indium tin oxide In₄Sn₃O₁₂ in P-1, (112) slab; r2SCAN; surface energy: 0.95 J/m²
LiHg2AlO4 in P2/c; HSE06; theoretical least direct gap: 3.64 eV
KNaPbPt₂Ir₄B₇N₇Te₁₂ in P3; r²SCAN+rVV10; net moment: 0.00 μB per atom
La₄YON₄(001) surface in I4/m; r²SCAN+rVV10; work function: 1.93 eV